Computed values

We ran r²SCAN+rVV10 on the reaction [CH3S]* + Mo(CO)6 → [CH3S]Mo(CO)5* + CO at a full inhibitor layer of methanethiol (bound by MeSH → CH3S* + ½ H2; 6.2 per nm²) on bare (100) face of TiN (1.78 nm² cell) (remark: not checked against measurements; from a constrained structure, not a true saddle) and found that its energy of the transition state with respect to the separated reactants is 1.27 eV and its activation energy from the adsorbed state is 1.69 eV.
We ran rev-vdW-DF2//r²SCAN+rVV10 on the reaction Hf(NMe2)4 → HfC8H24N4(H)* (in which the surface's O-H bond parts, with what it took from the surface in brackets; Hf(NMe2)4 = tetrakis(dimethylamido)hafnium) at a full inhibitor layer of benzoic acid (bound by PhCOOH + OH* → C7H5O2* + H2O; 5.0 per nm²), less one molecule per cell, on OH-terminated amorphous HfO2 (6.7 OH nm⁻²) (1.19 nm² cell) (remark: not checked against measurements; from a constrained structure, not a true saddle; one patch of a glass that a learned potential made) and found that its energy of the transition state with respect to the separated reactants is 1.08 eV and its activation energy from the adsorbed state is 1.73 eV.
When the reaction Mo(cht)(CO)3 → Mo(cht)(CO)2* + CO* (Mo(cht)(CO)3 = tricarbonyl(cycloheptatriene)molybdenum) at a full inhibitor layer of butanal (bound by butanal → C4H7O* + ½ H2; 4.0 per nm²) on clean W(110) (1.48 nm² cell) is calculated with rev-vdW-DF2//r²SCAN+rVV10 (remark: not checked against measurements; from a constrained structure, not a true saddle; the inhibitors move aside, over an unknown barrier), the energy of the transition state with respect to the separated reactants is 1.55 eV, the activation energy from the adsorbed state is 1.99 eV and the shift of the transition-state energy by the inhibitor, inhibited less uninhibited surface, each at its best site is 6.77 eV.
When the reaction O-H* + TiCl4 → O-TiCl3* + HCl at a full inhibitor layer of (dimethylamino)trimethylsilane (bound by SiMe3(NMe2) + H* → SiC3H9* + C2H7N; 3.4 per nm²), less one molecule per cell, on OH-terminated amorphous TiO2 (4.1 OH nm⁻²) (1.46 nm² cell) is calculated with HSE06-D3(BJ)//r²SCAN+rVV10 (remark: not checked against measurements; one patch of a glass that a learned potential made), the energy of the transition state with respect to the separated reactants is -0.40 eV, the activation energy from the adsorbed state is 0.83 eV, the shift of the transition-state energy by the inhibitor, inhibited less uninhibited surface, each at its best site is 0.90 eV, the final-state energy with products adsorbed, relative to reactants at infinite separation is -1.07 eV and the ΔE_rxn (separated reactants → separated products) is -0.72 eV.